First-principles data

## clean Cu(111) single-crystal surface, ordered monolayer of the thiol C11H24OS (R-SH → RS* + ½ H2, R = 11-hydroxyundecyl), 4.55 molecules/nm², 1 per cell
rev-vdW-DF2 results
remark: this kind of calculation missed its lab check; without the metal adatoms that real thiolates bind; such tilts were far too large
θ_tilt of the chains (vs surface normal): 39 °

## Si–C cleavage reaction of Si(OH)3-CH2SiH3 (a cluster modeling SiC or SiCO) with HF in water, 2 extra explicit H2O, [etchant] = 1 M, dissociative mechanism
DLPNO-CCSD(T)/CBS//B3LYP-D4 plus ωB97M-V/SMD solvation results
remark: this method missed its lab check
largest free energy barrier at 25 °C measured from the reactants or any preceding minimum: 170.5 kJ/mol
log10 of the pseudo-first-order Eyring rate constant per bond in s⁻¹ at 25 °C and 1 mol/L etchant: -17.1

## clean (110) facet of Mo, reaction Mo(cht)(CO)3 → Mo(cht)(CO)2* + CO* (Mo(cht)(CO)3 = tricarbonyl(cycloheptatriene)molybdenum) at a full inhibitor layer of acetylacetone (enol) (bound by Hacac → C5H7O2* + ½ H2; 3.3 per nm²), less one molecule per cell,, cell footprint 1.54 nm²
rev-vdW-DF2//r2SCAN+rVV10 results
remark: not checked against measurements; a spectator ligand has slipped on or left its metal
reaction energy before product desorption, relative to the separated reactants: -0.74 eV

## zinc-blende Si0.5Ge0.5, Cu_i, an ordered alloy, charge 0, spin 1/2, about Td symmetry, nucleus: Ge with 4 Si at 2.40 to 2.41 Å, 4.86 Å from the atom with the most spin, mean of 4 alike
HSE06 results
remark: probably depends on the cell's size; the isotropic part lacks core polarization
⁷³Ge hyperfine principal value A_1 (ordered by increasing magnitude): -32.7 MHz
⁷³Ge principal hyperfine coupling constant of intermediate magnitude: -32.7 MHz
largest-magnitude principal value of the ⁷³Ge hyperfine tensor: -35.2 MHz